Simulation summary

| Crystal | Space group | System | Functional | Remark | Result |
|---|---|---|---|---|---|
| c-silicon | - | F–F defect pair (F<sub>i</sub>–F<sub>i</sub>), charge 0, atom: F with 2 Si at 1.74 to 2.13 Å and 1 F at 2.19 Å, part of the defect | PBEsol ΔSCF on r2SCAN geometries | such values missed their lab check, which had only other elements; one k-point can split like atoms by about 0.3 eV | F 1s core-level binding energy shift relative to interstitial F in charge state +1 -2.04 eV |
| Ru_5 cluster on the clean m-HfO<sub>2</sub>(-111) surface | - | no reaction with the surface | rev-vdW-DF2 | the same calculation in r2SCAN+rVV10 missed its lab check | energy of the heaped or upright form less the flat-lying form -1.15 eV |
| phosphosilicate glass (PSG) with P:Si = 1:8 (Si<sub>32</sub>P<sub>4</sub>O<sub>74</sub> model) | - | one triplet O2 molecule, deepest energy well in a single cell, centered 3.27 Å from the closest atom of the undisturbed matrix, with a closest O–O contact of 3.20 Å | PBE0-D3(BJ) on r2SCAN+rVV10 geometries | not checked against measurements; the glass is a bond-switching model; the search can miss sites where the gas takes an electron or reacts | insertion energy (from the gas phase, negative when bound) -0.24 eV |
| Ge(111) with one H on every top Ge atom after H→I exchange of 7.2 per nm² | - | removal of one surface atom as GeI4(g), 1.25 nm^2 surface supercell | HSE06//r2SCAN+rVV10 | not checked against measurements; an upper bound | lowest removal energy found among the sites, with any ligands supplied by the surface 3.85 eV |
| Cu monomer on W(110) with a quarter of the first-layer atoms replaced by Sn | - | - | r2SCAN+rVV10 | this method missed its lab check on metal adatoms; the added element's arrangement is assumed | energy of adsorption from the free atom (negative for stable adsorption) -3.586 eV |
| the gas-phase dissociation MoOCl3 → MoCl3 + O | - | - | PBE0-D3(BJ)//ωB97X-D3(BJ) | not checked against measurements | bond strength (BDE, 0 K) 5.83 eV |
| NiAs2 | Pbca | r2SCAN structure, axes a < b < c | DFT (r2SCAN) | - | Fermi velocity averaged over the Fermi surface 4.03 ×10⁵ m/s |
| amorphous Al2O3 with 7.2 OH per nm² | - | reaction O-H* + Ru(cymene)(chd) → O-Ru(chd)(cymene·H)* (Ru(cymene)(chd) = (1,3-cyclohexadiene)(p-cymene)ruthenium), 1.11 nm² cell | r2SCAN+rVV10 | this method missed its lab check on barriers; a lower path may exist; an approximate top, which may be no true saddle; crowded by its periodic images; one patch of a glass that a learned potential made; the slab has a lower form | ΔE‡ relative to the separated reactants 0.81 eV |